DFT results

We ran r²SCAN+rVV10 on Sr₃RhC₃P₂N (space group #6) and found that its average volume per atom is 21 Å³/atom.
We ran r²SCAN+rVV10 on Co3Ga4 (space group R-3m) and found that its average volume per atom is 13 Å³/atom.